At the HISS level, tetragonal ZrS2 (I4/m) shows a computed direct gap Eg,dir of 2.450 eV.
At the HISS level, LuScAu2O6 (P2/m) shows a computed bandgap energy of 2.61 eV.
According to r2SCAN meta-GGA, cubic ordered HgTe0.25Se0.75 (P-43m) has a volume per atom of 31.0 Å³ per atom.
According to DFT (PBEsol), cubic TaNb6Au (Pm-3) (remark: doubtful: the average over energy may be far from the value at the Fermi level itself, and can even change the other way) has a density of states N(E) averaged over approximately EF ± 0.2 eV of 1.328 states/eV per atom.